Calculated properties

Formula; Symmetry; Functional; E_form [eV per atom]
KCu3V4O12; R-3, rhombohedral; PBE+U; -1.9